Calculated properties

1. F⁻-induced scission of the Y–O bond of Y(OH)₂(H₂O)-OSi(OH)₃ (a model cluster for Y silicate) in water, 3 additional explicit water molecules, 1 M etchant, pathway in which the metal first binds the incoming group: r2SCAN-D4/SMD//B3LYP-D4 (remark: this method missed its lab check; rough, as its top isn't a saddle; the metal has fewer neighbors than in many solids, so may react far more easily than its film; the metal may hold too few waters; ωB97M-V's barriers on metals are below measured ones; forms with a further bridge, which can be much lower, were left out) maximum Gibbs energy rise from the reactants or any minimum to a later transition state at 25 °C 30.3 kJ/mol, log10 of the reaction rate per bond in 1/s from the Eyring equation at 25 °C with 1 M etchant 7.5
2. hydrolysis of Si(OSiH₃)₂F–OSiH₃ (a cluster mimicking SiO₂) at the Si–O bond promoted by NH₃(aq), with 3 extra explicit water molecules and 1 M etchant, via an associative route other than the lowest route identified: PBE0-D3(BJ)/SMD//B3LYP-D4 (remark: this method missed its lab check) maximum Gibbs energy rise from the reactants or any minimum to a later transition state at 25 °C 61.1 kJ/mol
3. aqueous cleavage of the Ti-N bond of Ti(NH2)3-NHTi(NH2)3 (a cluster model of a nitrogen-rich nitride of Ti) by acid hydrolysis with H3O⁺, hydrolysis reaction, 3 additional explicit waters, etchant concentration 1 mol/L: LC-ωPBE-D3(BJ)/SMD//B3LYP-D4 (remark: this method missed its lab check; the metal has fewer neighbors than in many solids, so may react far more easily than its film; the metal may hold too few waters; ωB97M-V's barriers on metals are below measured ones; forms with a further bridge, which can be much lower, were left out) maximum Gibbs energy rise from the reactants or any minimum to a later transition state at 25 °C 50.3 kJ/mol, log10 of the reaction rate per bond in 1/s from the Eyring equation at 25 °C with 1 M etchant 4.0
4. the aqueous cleavage of the Si-O bond of Si(NH2)3-OSiH3 (a cluster model of silicon oxynitride) by OH⁻, 3 further explicit waters, etchant at 1 mol/L, associative path: r2SCAN-D4/SMD//B3LYP-D4 (remark: this method missed its lab check) maximum Gibbs energy rise from the reactants or any minimum to a later transition state at 25 °C 60.2 kJ/mol, log10 of the reaction rate per bond in 1/s from the Eyring equation at 25 °C with 1 M etchant 2.3
5. aqueous Ge(GeH₃)F₂-H + HF₂⁻ reaction (Ge–H scission in a cluster model of Ge), 1 M etchant, 3 more waters treated explicitly, associative channel: PBE0-D3(BJ)/SMD//B3LYP-D4 (remark: this method missed its lab check; ωB97M-V's barriers for Ge and SiGe are far above those from measured etch rates) maximum Gibbs energy rise from the reactants or any minimum to a later transition state at 25 °C 106.1 kJ/mol, log10 of the reaction rate per bond in 1/s from the Eyring equation at 25 °C with 1 M etchant -5.8
6. Si–O bond cleavage in Si(OSiH₃)₂(OH)-OSiH₃ (SiO₂ cluster model) by two HF molecules in aqueous solution, associative mechanism, 3 additional explicit waters, preformed etchant complex at 1 mol/L: ωB97M-V/SMD//B3LYP-D4 (remark: this method missed its lab check) maximum Gibbs energy rise from the reactants or any minimum to a later transition state at 25 °C 63.4 kJ/mol, log10 k (Eyring, per bond, k in s⁻¹, 25 °C, 1 M preassociated etchant) 1.7
7. reaction in which H₃PO₄ in water splits the Si–N bond of Si(NH₂)-NH at one vertex of a Si₄(NH)₆ cage mimicking silicon nitride (all other vertices bearing H), microsolvated by 3 additional H2O, c(etchant) = 1 mol/L, direct path without an adduct: LC-ωPBE-D3(BJ)/SMD//B3LYP-D4 (remark: this method missed its lab check; ωB97M-V's Si-N barriers are far below those from measured etch rates) maximum Gibbs energy rise from the reactants or any minimum to a later transition state at 25 °C 17.3 kJ/mol, log10 of the reaction rate per bond in 1/s from the Eyring equation at 25 °C with 1 M etchant 9.8
8. OH⁻-induced splitting of the Si–N bond of the water-solvated silicon nitride cluster Si(OH)₂F-NHSiH₃, 1 M etchant, 3 more waters treated explicitly, associative channel: PBE0-D3(BJ)/SMD//B3LYP-D4 (remark: this method missed its lab check; ωB97M-V's Si-N barriers are far below those from measured etch rates) maximum Gibbs energy rise from the reactants or any minimum to a later transition state at 25 °C 54.8 kJ/mol, log10 of the reaction rate per bond in 1/s from the Eyring equation at 25 °C with 1 M etchant 3.2
9. the aqueous cleavage of the Si-N bond of SiF3-N(SiH3)2 (a cluster model of silicon nitride) by NH2OH (by its O), 3 further explicit waters, etchant at 1 mol/L, associative path: LC-ωPBE-D3(BJ)/SMD//B3LYP-D4 (remark: this method missed its lab check; ωB97M-V's Si-N barriers are far below those from measured etch rates) maximum Gibbs energy rise from the reactants or any minimum to a later transition state at 25 °C 58.4 kJ/mol, log10 of the reaction rate per bond in 1/s from the Eyring equation at 25 °C with 1 M etchant 2.6
10. the aqueous cleavage of the Si-O bond of SiF3-OSi(NH2)3 (a cluster model of silicon oxynitride) by HF2⁻, 3 further explicit waters, etchant at 1 mol/L, a second alternative to the lowest path found, associative path: LC-ωPBE-D3(BJ)/SMD//B3LYP-D4 (remark: this method missed its lab check; rough, as a constrained structure stands in for a saddle) maximum Gibbs energy rise from the reactants or any minimum to a later transition state at 25 °C 62.8 kJ/mol
11. HF₂⁻-induced splitting of the Si–N bond of the water-solvated silicon nitride cluster Si(NH₂)₂F-NHSiH₃, 1 M etchant, 2 more waters treated explicitly, associative channel: ωB97M-V/SMD//B3LYP-D4 (remark: this method missed its lab check; probably overstates the barrier, as another protonated group would leave first; ωB97M-V's Si-N barriers are far below those from measured etch rates) maximum Gibbs energy rise from the reactants or any minimum to a later transition state at 25 °C 57.8 kJ/mol, log10 of the reaction rate per bond in 1/s from the Eyring equation at 25 °C with 1 M etchant 2.7
12. aqueous cleavage of the Si-C bond of Si(OH)3-C2H5 (a cluster model of a low-k film, as made or after a plasma) by water, alternative direct route with no adduct rather than the lowest route found, in neat water with 3 additional explicit waters: LC-ωPBE-D3(BJ)/SMD//B3LYP-D4 (remark: this method missed its lab check) maximum Gibbs energy rise from the reactants or any minimum to a later transition state at 25 °C 206.4 kJ/mol
13. nucleophilic cleavage of the Ge–H bond in Ge(GeH₃)(OH)₂–H (a cluster model for Ge) by the F⁻ anion in aqueous media, 1 M etchant, 3 more waters treated explicitly, associative channel: LC-ωPBE-D3(BJ)/SMD//B3LYP-D4 (remark: this method missed its lab check; ωB97M-V's barriers for Ge and SiGe are far above those from measured etch rates) maximum Gibbs energy rise from the reactants or any minimum to a later transition state at 25 °C 154.1 kJ/mol, log10 of the reaction rate per bond in 1/s from the Eyring equation at 25 °C with 1 M etchant -14.2
14. Si–Si cleavage through H₃PO₄-assisted water attack on SiH₂(SiH₃)-SiH₃ (a molecular model of silicon) in aqueous solution, explicit solvation by 3 further H2O, 1 mol dm⁻³ etchant, direct mechanism involving no adduct, as an alternative to the lowest route found: ωB97M-V/SMD//B3LYP-D4 (remark: this method missed its lab check) maximum Gibbs energy rise from the reactants or any minimum to a later transition state at 25 °C 154.7 kJ/mol
15. hydrolytic cleavage of the silicon–nitrogen bond of the SiCN model compound Si(CH₃)(NH₂)₂-NHSiH₃ by H₃O⁺ in aqueous acid, 1 M etchant, 3 more waters treated explicitly, associative channel: ωB97M-V/C-PCM//B3LYP-D4 (remark: this method missed its lab check; probably overstates the barrier, as another protonated group would leave first; ωB97M-V's Si-N barriers are far below those from measured etch rates) largest free energy barrier at 25 °C measured from the reactants or any preceding on- or off-pathway minimum 73.2 kJ/mol, log10 of the reaction rate per bond in 1/s from the Eyring equation at 25 °C with 1 M etchant 0.0
16. the aqueous cleavage of the Si-C bond of Si(CH3)3-CH3 (a cluster model of a low-k organosilicate) by water, 3 further explicit waters, in pure water, an alternative to the lowest path found, direct path with no adduct: ωB97M-V/C-PCM//B3LYP-D4 (remark: this method missed its lab check) maximum Gibbs energy rise from the reactants or any minimum to a later transition state at 25 °C 242.7 kJ/mol
17. the aqueous oxidation of the Si-Si bond of SiH2(OH)-SiH2OH (a cluster model of silicon) by peracetic acid, 3 further explicit waters, etchant at 1 mol/L, an alternative to the lowest path found, one-step oxidation: LC-ωPBE-D3(BJ)/SMD//B3LYP-D4 (remark: this method missed its lab check) maximum Gibbs energy rise from the reactants or any minimum to a later transition state at 25 °C 87.0 kJ/mol
18. Si-O bond-breaking step in wet etching of low-k OSG (modeled by the Si(OSiH₃)₂(CH₃)-OSiH₃ cluster) by HF plus H₃O⁺ in water, 3 additional explicit water molecules, 1 M preassociated etchant, alternative associative pathway, not the lowest path found: r2SCAN-D4/SMD//B3LYP-D4 (remark: this method missed its lab check) maximum Gibbs energy rise from the reactants or any minimum to a later transition state at 25 °C 83.5 kJ/mol
19. the aqueous cleavage of the Si-N bond of Si(NH2)3-NH2 (a cluster model of silicon nitride) by water, 3 further explicit waters, in pure water, associative path: LC-ωPBE-D3(BJ)/SMD//B3LYP-D4 (remark: this method missed its lab check; ωB97M-V's Si-N barriers are far below those from measured etch rates) maximum Gibbs energy rise from the reactants or any minimum to a later transition state at 25 °C 72.1 kJ/mol, log10 of the Eyring rate constant per bond (s⁻¹) in pure water at 25 °C 0.2
20. hydrolytic cleavage of the yttrium–oxygen bond of the Y₂O₃ model compound Y(OH)₂(H₂O)-OY(OH)₂(H₂O) by H₃O⁺ in aqueous acid, hydrolysis reaction, 3 additional explicit waters, etchant concentration 1 mol/L: LC-ωPBE-D3(BJ)/SMD//B3LYP-D4 (remark: this method missed its lab check; the metal has fewer neighbors than in many solids, so may react far more easily than its film; the metal may hold too few waters; ωB97M-V's barriers on metals are below measured ones; forms with a further bridge, which can be much lower, were left out) maximum Gibbs energy rise from the reactants or any minimum to a later transition state at 25 °C 52.7 kJ/mol, log10 of the reaction rate per bond in 1/s from the Eyring equation at 25 °C with 1 M etchant 3.6
21. Si(CH₂SiH₃)(OH)₂–NHSiH₃ + H2O (aqueous Si–N cleavage, SiCN cluster model), competing associative path, not the lowest found, 3 extra explicit waters, pure water: ωB97M-V/C-PCM//B3LYP-D4 (remark: this method missed its lab check; ωB97M-V's Si-N barriers are far below those from measured etch rates) maximum Gibbs energy rise from the reactants or any minimum to a later transition state at 25 °C 100.9 kJ/mol
22. Si-O bond breaking by H₃PO₄(aq) in a cluster model of HSQ (SiH(OSiH₃)₂-OSiH₃), 1 M etchant, 3 more waters treated explicitly, associative channel: LC-ωPBE-D3(BJ)/SMD//B3LYP-D4 (remark: this method missed its lab check) maximum Gibbs energy rise from the reactants or any minimum to a later transition state at 25 °C 77.6 kJ/mol, log10 of the reaction rate per bond in 1/s from the Eyring equation at 25 °C with 1 M etchant -0.8
23. the aqueous oxidation of the Si-H bond of Si(GeH3)(SiH3)(OH)-H (a cluster model of SiGe) by peracetic acid, 3 further explicit waters, etchant at 1 mol/L, multistep oxidation: ωB97M-V/SMD//B3LYP-D4 (remark: this method missed its lab check) maximum Gibbs energy rise from the reactants or any minimum to a later transition state at 25 °C 101.9 kJ/mol, log10 of the reaction rate per bond in 1/s from the Eyring equation at 25 °C with 1 M etchant -5.1, decimal logarithm of the second-order Eyring rate coefficient per bond in dm³ mol⁻¹ s⁻¹ at 25 °C and infinite dilution -5.1
24. acetic acid attack in water that cleaves the Si–O bond of a Si(OH)F₂-OSiH₃ cluster used to model SiO₂, 1 M etchant, 3 more waters treated explicitly, associative channel: ωB97M-V/C-PCM//B3LYP-D4 (remark: this method missed its lab check) maximum Gibbs energy rise from the reactants or any minimum to a later transition state at 25 °C 75.9 kJ/mol, log10 of the reaction rate per bond in 1/s from the Eyring equation at 25 °C with 1 M etchant -0.5